Calculated properties

At the r2SCAN+rVV10 level, the reaction Ru(EtCp)2 → C14H17Ru* + H* (by C-H scission; Ru(EtCp)2 = bis(ethylcyclopentadienyl)ruthenium) at a full inhibitor layer of (dimethylamino)dimethyl(octyl)silane (bound by SiMe2(nOct)(NMe2) → SiC12H28N* + ½ H2; 1.3 per nm²) on Cu(111) (clean surface) (1.48 nm² of surface per supercell) (remark: not checked against measurements; an unconfirmed saddle; the inhibitors move aside, over an unknown barrier) shows a transition-state energy (relative to the separated reactants) of 1.04 eV, an activation barrier (from the adsorbed state) of 1.79 eV and a shift of the transition-state energy by the inhibitor (inhibited less uninhibited surface, each at its best site) of 1.08 eV. At the transition-state theory on r2SCAN+rVV10 level, the reaction O-[C3H9Si]* + ZnEt2 → O-ZnEt* + [C3H9Si]Et (ZnEt2 = diethylzinc) at a full inhibitor layer of (dimethylamino)trimethylsilane (bound by SiMe3(NMe2) + H* → SiC3H9* + C2H7N; 2.7 per nm²), less one molecule per cell, on amorphous Al2O3 with 7.2 OH per nm² (1.11 nm² cell, gas at 10 Pa) (remark: not checked against measurements; one patch of a glass that a learned potential made; the slab has a lower form; with estimated vibrations) shows a log10 of the prefactor of the reaction from the adsorbed state in s⁻¹ (250 °C) of 13.2 and a log10 of the rate constant of the reaction from the adsorbed state in s⁻¹ (250 °C) of -10.3. At the r2SCAN+rVV10 level, GaCl3 adsorbed on a full inhibitor layer of aniline (bound by aniline + OH* → C6H6N* + H2O; 4.2 per nm²) on amorphous HfO2 with 6.7 OH per nm² (1.19 nm² cell) (remark: not checked against measurements; one patch of a glass that a learned potential made) shows a molecular adsorption energy (negative if bound) of -1.14 eV. At the transition-state theory on optB88-vdW//r2SCAN+rVV10 level, the reaction F* + Hf(NMe2)4 → NMe2* + HfF(NMe2)3 (Hf(NMe2)4 = tetrakis(dimethylamido)hafnium) on TiN(111):F (one F in each N site of the next layer to grow) (surface cell area 0.93 nm², p = 10 Pa) (remark: r2SCAN+rVV10 missed its lab check on sticking probabilities; crowded by its periodic images; the product isn't quite the equation's; the saddle may be that of another motion) shows a log10 of the reverse rate constant in s⁻¹ (250 °C) of 10.7. According to transition-state theory on optB88-vdW//r2SCAN+rVV10, the reaction HfCl4 → HfCl3* + Cl* at a full inhibitor layer of butanethiol (bound by BuSH + OH* → C4H9S* + H2O; 5.5 per nm²), less one molecule per cell, on hydroxylated (0001) surface of wurtzite ZnO with 5.6 bridging OH groups per nm² (surface cell area 1.44 nm², p = 10 Pa) (remark: not checked against measurements; from a constrained structure, not a true saddle; in the adsorbed product the ligand only bridges to the surface; other bonds change too; the polar slab has an unscreened field; the top may be a constrained point on the way into the layer; the top of the way in, as none of the reaction's own was located; with estimated vibrations) has a log10 of the net rate per site in s⁻¹, ignoring competing reactions (150 °C) of -7.0, a log10 of the net rate per site in s⁻¹, ignoring competing reactions (250 °C) of -5.9 and a log10 of the net rate per site in s⁻¹, ignoring competing reactions (350 °C) of -5.1. At the transition-state theory on rev-vdW-DF2//r2SCAN+rVV10 level, the reaction N-H* + Ru(EtCp)(NC4H4) → N-Ru(NC4H4)* + EtCpH (Ru(EtCp)(NC4H4) = (ethylcyclopentadienyl)(pyrrolyl)ruthenium) on a-Si3N4 surface bearing 4.3 NH2 groups and 4.3 NH groups per nm² (surface cell area 1.16 nm², p = 10 Pa) (remark: this method missed its lab check on sticking probabilities; a structure isn't fully relaxed; its edge-sharing tetrahedra may be unusually reactive; one patch of a glass that a learned potential made; the product can fall back, so it assumes a further step that takes 1 s; the slab has a lower form) shows a log10 of the net rate per site in s⁻¹, ignoring competing reactions (350 °C) of -18.7 and a log10 of the net rate per site in s⁻¹, ignoring competing reactions (450 °C) of -15.6. According to transition-state theory on optB88-vdW//r2SCAN+rVV10, the reaction Ta(NtBu)(NMe2)3 → Ta(NtBu)(NMe2)2* + NMe2* (Ta(NtBu)(NMe2)3 = (tert-butylimido)tris(dimethylamido)tantalum) at a full inhibitor layer of butanethiol (bound by BuSH → C4H9S* + ½ H2; 5.9 per nm²) on Mo(110) (clean surface) (surface cell area 1.54 nm², p = 10 Pa) (remark: not checked against measurements; from a constrained structure, not a true saddle; the final products' energy is unknown; with estimated vibrations) has a log10 of the net rate per site in s⁻¹, ignoring competing reactions (150 °C) of -94.9, a log10 of the net rate per site in s⁻¹, ignoring competing reactions (250 °C) of -78.0 and a log10 of the net rate per site in s⁻¹, ignoring competing reactions (350 °C) of -66.4. At the transition-state theory on rev-vdW-DF2//r2SCAN+rVV10 level, the reaction Hf(NMe2)4 → Hf(NMe2)3* + NMe2* (Hf(NMe2)4 = tetrakis(dimethylamido)hafnium) at a full inhibitor layer of (dimethylamino)dimethyl(octyl)silane (bound by SiMe2(nOct)(NMe2) → SiC12H28N* + ½ H2; 1.9 per nm²), less one molecule per cell, on Ru(0001) (clean surface) (surface cell area 1.57 nm², p = 10 Pa) (remark: not checked against measurements; the reference layer relaxed to a lower form; with estimated vibrations) shows a log10 of the rate constant of the reaction from the adsorbed state in s⁻¹ (250 °C) of -7.3.